Computed values

3C-SiC (space group F-43m), interstitial Mn, in the lowest form on its migration path by DFT-r2SCAN (remark: not checked against measurements) => trace of the relaxation volume tensor for q = +1, E<sub>F</sub> at the VBM 8.1 Å^3, V<sub>rel</sub> (q = +1, E<sub>F</sub> = CBM) 7.6 Å^3
α-quartz SiO<sub>2</sub>, defect pair of an O-site vacancy and a Sn-for-Si substitution, in its lowest form at each charge by DFT-r2SCAN (remark: not checked against measurements) => trace of the relaxation volume tensor for q = -1, E<sub>F</sub> at the VBM 11.6 Å^3, V<sub>rel</sub> (q = -1, E<sub>F</sub> = CBM) -3.3 Å^3
monoclinic AuAl (space group P2<sub>1</sub>/m), rearranged defect that replaces one Al with Cl, cell with β = 92° by DFT-r2SCAN => relaxation volume V<sub>rel</sub> calculated with a supercell of 240 lattice sites 12.7 Å^3, separation between the defect atom and its nearest Al neighbour 2.31 Å, Bader charge of the Cl defect atom -0.93 e
m-ZrO<sub>2</sub>, defect pair of a Ta-for-Zr substitution and a Ge-for-Zr substitution, in its lowest form at each charge by DFT-r2SCAN (remark: not checked against measurements) => trace of the relaxation volume tensor for q = +1, E<sub>F</sub> at the VBM -8.1 Å^3, V<sub>rel</sub> (q = +1, E<sub>F</sub> = CBM) -7.9 Å^3, change in formation energy per unit tensile biaxial strain in the (001) plane for charge state +1 with the Fermi level at the valence band maximum 301 meV/%, dE_f/dε (uniaxial stress ∥ [100], tensile ε > 0, q = +1, E<sub>F</sub> = E<sub>VBM</sub>) 88 meV/%
cubic HfN (space group Fm-3m), migration of the P interstitial, at rest P takes a site of N and pushes that atom out, at the highest saddle for diffusion in three dimensions, P next to 2 N and 2 Hf by DFT-r2SCAN (remark: rough, from a coarse k-mesh) => Ω<sub>rel</sub> 22.8 Å^3
orthorhombic MoN (space group Pnma), helium trapped by the molybdenum vacancy, He next to 6 N and 4 Mo by DFT-r2SCAN (remark: rough, from a coarse k-mesh) => Ω<sub>rel</sub> -2.7 Å^3
zinc-blende GaAs (space group F-43m), Ta on Ga's site, in its lowest form at each charge by DD-r2SCAN => trace of the relaxation volume tensor for q = +2, E<sub>F</sub> at the VBM 12.2 Å^3, V<sub>rel</sub> (q = +2, E<sub>F</sub> = CBM) 48.7 Å^3, change in formation energy per unit tensile biaxial strain in the (001) plane for charge state +2 with the Fermi level at the valence band maximum -65 meV/%, dE_f/dε (uniaxial stress ∥ [110], tensile ε > 0, q = +2, E<sub>F</sub> = E<sub>VBM</sub>) -32 meV/%
AlAs, interstitial Si, in the lowest form on its migration path by DFT-PBEsol (remark: not checked against measurements) => trace of the relaxation volume tensor for q = +2, E<sub>F</sub> at the VBM 11.9 Å^3, V<sub>rel</sub> (q = +2, E<sub>F</sub> = CBM) 4.4 Å^3
m-HfO<sub>2</sub>, defect pair of a S-for-O substitution and an Al-for-Hf substitution, in its lowest form at each charge by DFT-HSE06 (remark: not checked against measurements) => trace of the relaxation volume tensor for q = -1, E<sub>F</sub> at the VBM 10.3 Å^3, V<sub>rel</sub> (q = -1, E<sub>F</sub> = CBM) 10.3 Å^3, change in formation energy per unit tensile biaxial strain in the (001) plane for charge state -1 with the Fermi level at the valence band maximum -68 meV/%, dE_f/dε (uniaxial stress ∥ [100], tensile ε > 0, q = -1, E<sub>F</sub> = E<sub>VBM</sub>) -71 meV/%
trigonal V<sub>2</sub>N (space group P-31m), fluorine trapped by the nitrogen vacancy, the lowest of the inequivalent N sites, F next to 6 V by DFT-r2SCAN (remark: rough, from a coarse k-mesh) => Ω<sub>rel</sub> 4.1 Å^3
ZnO, Te-for-O substitution, in its lowest form at each charge by DD-r2SCAN (remark: not checked against measurements) => trace of the relaxation volume tensor for q = +1, E<sub>F</sub> at the VBM 22.0 Å^3, V<sub>rel</sub> (q = +1, E<sub>F</sub> = CBM) 24.5 Å^3, change in formation energy per unit tensile biaxial strain in the (001) plane for charge state +1 with the Fermi level at the valence band maximum -295 meV/%, dE_f/dε (uniaxial stress ∥ [100], tensile ε > 0, q = +1, E<sub>F</sub> = E<sub>VBM</sub>) -81 meV/%
cubic Pt (space group Fm-3m), migration of the Br interstitial, at the highest saddle for diffusion in three dimensions, Br next to 8 Pt, host Pt displaced off the lattice sites by DFT-r2SCAN (remark: run without spin, though r2SCAN would give the crystal moments; rough, from a coarse k-mesh) => Ω<sub>rel</sub> 33.1 Å^3
ZnSe, Ti-for-Zn substitution, in its lowest form at each charge by DFT-HSE06 (remark: not checked against measurements) => trace of the relaxation volume tensor for q = +1, E<sub>F</sub> at the VBM 9.2 Å^3, V<sub>rel</sub> (q = +1, E<sub>F</sub> = CBM) 20.8 Å^3, (dE_f/dε_∥)_min over orientations, (001) biaxial strain, tension positive, q = +1, E<sub>F</sub> = E<sub>VBM</sub> -36 meV/%, largest (most positive) strain derivative of the formation energy among defect orientations, (001) biaxial tension, charge state +1, Fermi level at the valence band maximum -19 meV/%, minimum ∂E<sub>form</sub>/∂ε over orientations, uniaxial tension along [110] with lateral relaxation, charge state +1, Fermi level at E<sub>v</sub> -18 meV/%, maximum strain derivative of the defect formation energy over orientations, uniaxial tension along [110], charge state +1, Fermi level at the VBM -9 meV/%
C (space group Fd-3m), Al on C's site next to Ge on C's site, in its lowest form at each charge by DD-r2SCAN => trace of the relaxation volume tensor for q = +1, E<sub>F</sub> at the VBM 17.3 Å^3, V<sub>rel</sub> (q = +1, E<sub>F</sub> = CBM) 18.2 Å^3, change in formation energy per unit tensile biaxial strain in the (001) plane for charge state +1 with the Fermi level at the valence band maximum -905 meV/%, minimum ∂E<sub>form</sub>/∂ε over orientations, uniaxial tension along [110] with lateral relaxation, charge state +1, Fermi level at E<sub>v</sub> -604 meV/%, maximum strain derivative of the defect formation energy over orientations, uniaxial tension along [110], charge state +1, Fermi level at the VBM -292 meV/%
alpha-quartz GeO<sub>2</sub>, defect pair of an O-site vacancy and a Hf-for-Ge substitution, in its lowest form at each charge by DFT-HSE06 (remark: the pair may not be bound; not checked against measurements) => relaxation volume ΔV<sub>rel</sub> of the 0 charge state 8.9 Å^3, strain derivative of the formation energy in charge state 0 under tensile biaxial strain in the (001) plane -30 meV/%, dE_f/dε for uniaxial stress ∥ [100] (ε > 0 in tension, q = 0, min. over orientations) -32 meV/%, highest slope of formation energy vs. tensile strain among defect orientations, uniaxial stress along [100], charge 0 17 meV/%
sapphire (Al<sub>2</sub>O<sub>3</sub>), defect pair of interstitial Cu and a Ca-for-Al substitution, in its lowest form at each charge by DFT-HSE06 (remark: not checked against measurements) => trace of the relaxation volume tensor for q = +1, E<sub>F</sub> at the VBM 23.5 Å^3, V<sub>rel</sub> (q = +1, E<sub>F</sub> = CBM) 31.7 Å^3